When the etch step CHF3(g) → CF2 (near the surface, with no covalent bond to it) + F (on 1 Al) + H (on 1 O) (CHF3 breaking its C-F bond) on unmodified α-Al2O3(0001) surface (1.37 nm² surface cell) is calculated with r2SCAN+rVV10 (remark: not checked against measurements), the adsorption energy before reaction (negative if bound) is -0.84 eV and the reaction energy (from the separated reactants to the product) is -0.26 eV.

When Mg-doped, O-deficient tetragonal Hf0.5Zr0.5O2 (P42/nmc) with Mg on 3.12% of cation sites and compensating vacancies on 1.56% of O sites (polar-phase (111) in-plane lattice, ε∥ = 0%, this phase in its lowest-energy epitaxial orientation, single quasirandom Zr16Hf15MgO63 supercell) is calculated with r2SCAN+rVV10, the volume per cation site is 33.20 Å³ and the mean in-plane stress (positive if tensile) is 0.0 GPa.